Calculated properties

Formula  Case  Method  Remark  Stable charge state throughout the Si band gap [e]
an O dangling bond (backed by one Si) near the interface of SiO2 on Si(111)  4.2 Å into the amorphous SiO2 from interface 1  r²SCAN  one site in one model; shallow levels aren't counted; the defect moves or rebonds away from this site; a metastable neutral radical may be missing  1
Si dangling bond with two Si back bonds and one O back bond near the Si(001)/HfO2 interface after F addition  0.6 Å into the Si from interface 2, the lower (001) face of Si against HfO2  r²SCAN  one site in one model; shallow levels aren't counted; a lower structure may be missing  0.00
a Si dangling bond (backed by two Si and one O) with added H near the interface of HfO2/nitrided SiO2 on Si(001)  0.4 Å into the Si from interface 1, the upper (001) face of Si against SiO2  HISS  one site in one model; shallow levels aren't counted; a lower structure may be missing  0.00
an O vacancy near the interface of Si4O5N2 on Si(001)  0.4 Å into the amorphous Si4O5N2 from interface 2, at a site bonded to 2 Si  HISS  one site in one model; shallow levels aren't counted  0.00
nitrogen vacancy near the Si3N4/Si(111) interface  5.1 Å into the amorphous Si3N4 from interface 2, at a site bonded to 3 Si  HISS  one site in one model; shallow levels aren't counted  1